Simulation summary

H2* → 2 H* on CHC-precovered Rh(111) (4.0 CHC/nm²), cell cross-section 1.01 nm^2
functional: harmonic transition-state theory on rev-vdW-DF2
remark: this method missed its lab check on clean surfaces' barriers; the surface itself rearranges
log10 of the backward rate constant in s⁻¹ (300 °C, per site at unit coverages): 6.1
log10 of the reaction probability per collision from the gas (300 °C, if the layer doesn't block it): -0.1

decomposition of adsorbed SiH3Cl to adsorbed SiH3 and adsorbed Cl on silicon-terminated C54 TiSi2(111) with 5.9 preadsorbed iodine atoms per square nanometer, cell cross-section 1.36 nm^2
functional: harmonic transition-state theory on RPBE//rev-vdW-DF2
remark: the surface itself rearranges; the layer has a lower arrangement that the search missed; the path may rise further; only an estimate, as no saddle converged
log10 of the backward rate constant in s⁻¹ (300 °C, per site at unit coverages): 8.1

the reaction N2O* → NO* + N* on Mo(110) precovered with 1.7 C6H6 per nm², 1.75 nm² cell
functional: harmonic transition-state theory on RPBE//rev-vdW-DF2
remark: the barrier may be too high, as the path starts above the reactants' lowest state; the layer rearranges into a higher form than its reference, and a lower one may exist; a lower path, on which other bonds change too, may exist
log10 of the backward rate constant in s⁻¹ (300 °C, per site at unit coverages): -10.6
log10 of the reaction probability per collision from the gas (300 °C, if the layer doesn't block it): 0.0

the reaction SiI3OC(CH3)(CHC(CH3)(O))* → acac* + SiI3* on Ni/Si-terminated NiSi(010) (axes b < a < c), acac: acetylacetonate
functional: harmonic transition-state theory on rev-vdW-DF2
remark: this method missed its lab check on barriers; an adsorbate has partly split; it probably has a faster way to split; only an estimate, as no saddle converged
log10 of the backward rate constant in s⁻¹ (300 °C, per site at unit coverages): -2.9